rev-vdW-DF2 gives PbSnI4 [R-3m] (+0.5% biaxial strain in the (0001) plane) a perpendicular strain ε⊥ along the (0001) normal of -0.460 %.
PBE+D3(BJ) predicts that ordered W0.5Mo0.5Se2 [P-6m2] (+2.25% biaxial strain in the (0001) plane) has a perpendicular strain ε⊥ along the (0001) normal of -0.859 %.
PBE gives alpha-MnTe [P6_3/mmc] (+0.8% biaxial strain in the (0001) plane) a perpendicular strain ε⊥ along the (0001) normal of -0.699 %.
PBE+D3(BJ) gives VNbSe4 [P-6m2] (-1.6% biaxial strain in the (0001) plane) a perpendicular strain ε⊥ along the (0001) normal of 0.677 %.
PBEsol predicts that YSi2 [P6/mmm] (+1% biaxial strain in the (0001) plane) has a perpendicular strain ε⊥ along the (0001) normal of -0.677 %.
PBE+D3(BJ) predicts that TiPt3S6Se2 [P3m1] (+1.2% biaxial strain in the (0001) plane) has a perpendicular strain ε⊥ along the (0001) normal of -1.626 %.
PBEsol predicts that wurtzite InN [P63mc] (+1.5% biaxial strain in the (0001) plane) has a perpendicular strain ε⊥ along the (0001) normal of -1.225 %.
PBEsol predicts that ordered Ge2.5Si0.5N4 [R-3m] (-2.4% biaxial strain in the (0001) plane) has a perpendicular strain ε⊥ along the (0001) normal of 0.760 %.